DFT results

r2SCAN meta-GGA gives Ra2CaCl6 (P-62m) an electronic permittivity of 3.18. DFT (PBEsol) gives hexagonal ThAl2 (P6/mmm) a phonon-limited resistivity at 300 K of 16.5 μΩ cm. r²SCAN+rVV10 gives NaBP2O7 (P2/c) a formation energy of -2.44 eV/atom. DFT (PBE) predicts that orthorhombic Ba2PdHg (Amm2) has a volume of 35.5 Å³/atom. r²SCAN+rVV10 predicts that orthorhombic LaPt (Cmcm) has a density of 11.14 g/cm³, an energy above competing phases of -89 meV/atom, a cohesive energy of 6.41 eV/atom and a states at Fermi level of 0.73 per eV per atom. r2SCAN meta-GGA predicts that rhombohedral Hg6(PF6)Te4F3 (R3) has an electronic permittivity by r2SCAN of 3.43. r2SCAN meta-GGA predicts that MgRh3B4 (P63/m) has a volume of 10.3 Å³/atom. r2SCAN meta-GGA gives rhombohedral HgTl4P2 (R-3m) a volume of 30.0 Å³/atom. r2SCAN meta-GGA predicts that cubic PaNiSn (F-43m) has a formation energy of -0.47 eV/atom. r²SCAN+rVV10 gives monoclinic Sb3AsO6 (P21) a formation energy of -1.40 eV/atom. r2SCAN meta-GGA predicts that TaAlB4 (P6/mmm) has a net magnetic moment of 0.00 μB/atom. r2SCAN meta-GGA gives KBC4N4 (I41/a) an electronic permittivity of 2.28.